Compound & System & Theory & Remark & Result \\
\hline
(110)/(110) interface of body-centered cubic molybdenum and CsCl-type RuAl & sequence from the lowest layer up, 11:6 near-coincidence of surface cells, strains within 0.6%, 9° rotation between one crystal's close-packed rows and the next's & LAK + Landauer transport & the same calculation in r2SCAN missed its lab check on sharp joins of pure metals; an idealized interface & specific resistance 1.23 fΩ m²; mean electron reflection probability (incident from the lower Mo) 56.5 %; mean electron reflection probability (incident from the upper RuAl) 64.0 %; Landauer conductance per area 0.4882 ×10¹⁵ S/m² \\
monoclinic (P21/c) Hf0.5Zr0.5O2 with Sc on 6.25% of the cation sites and compensating vacancies on 1.56% of the O sites & clamped to the polar phase's (001) plane at -2% biaxial strain, in its own lowest orientation, one quasi-random Hf15Zr15Sc2O63 cell & r2SCAN+rVV10 & not checked against measurements & mean static permittivity (at fixed strain) 17.3; static permittivity normal to the film (at fixed strain, with its long axis along the film's normal and its twofold axis in the film's plane) 15.2; mean optical permittivity 4.72; lowest principal static permittivity (at fixed strain) 14.9; middle principal static permittivity (at fixed strain) 18.3; highest principal static permittivity (at fixed strain) 18.9 \\
freestanding (011)-oriented Hf₀.₅Zr₀.₅O₂ thin film 4 cation layers thick, cut from the ferroelectric orthorhombic Pca2_1 phase & polar axis: c, ordering: alternate Hf and Zr planes, adsorbates per 37 Å²: 1 OH⁻ on positive face, 1 H⁺ on negative face & r2SCAN on r2SCAN+rVV10 geometries & not checked against measurements; sensitive to the arrangement of H & vacuum level at the polarization's positive face minus that at its negative face 1.14 eV \\
the gas-phase oxidative addition Ru(CO)3 + H2 → RuH2(CO)3 & - & ωB97X-D3(BJ) & - & reaction entropy at 298 K and 1 bar -121.5 J/(mol K); zero-point contribution to the reaction enthalpy 16.5 kJ/mol \\